Simulation summary

compound, system, theory, remark, "smallest of the lattice parameters a, b and c [Å]", "median of the lattice constants a, b and c [Å]", largest lattice constant [Å], formula-unit volume [Å^3], maximum deviation of the atoms from their ideal crystallographic positions [Å]
anatase TiO2 with 1 Be for Ti and 1 interstitial Be in 16 formula units, "lowest arrangement found, stress-free, space group P1", r²SCAN+rVV10, not checked against measurements, 3.772, 3.779, 9.526, 33.94, 0.81